Computed values

Calculations on Ge on Al's site in alpha-Al2O3 (R-3c) (charge 0, spin 1/2, about C3 symmetry) with PBEsol on HSE06 geometries (remark: this charge is never the stable one) yield a total spin population on the Al atoms of 0.03 electrons, a total spin population on the Ge atoms of 0.36 electrons and a total spin population on the O atoms of 0.61 electrons.
Calculations on the hydrogen interstitial (H_i) in wurtzite aluminum nitride (spin-1/2 defect with charge 0 in a roughly C_3v configuration) with HSE06 (remark: this charge is never the stable one) yield a total spin population on the Al atoms of 0.07 electrons, a total spin population on the H atoms of 0.54 electrons and a total spin population on the N atoms of 0.39 electrons.